First-principles data

r2SCAN+rVV10//rev-vdW-DF2 gives HCOOH(ads) on CH2CHCH2-precovered Ru(0001) with a CH2CHCH2 areal density of 2.9 × 10^14 cm⁻² (periodic surface cell of 1.02 square nanometres) (remark: the same calculation in rev-vdW-DF2 missed its lab check on clean surfaces) an energy of adsorption (negative = exothermic) of -0.97 eV and a change in adsorbate binding energy from the clean surface (positive = weakened, negative = strengthened) of 0.05 eV.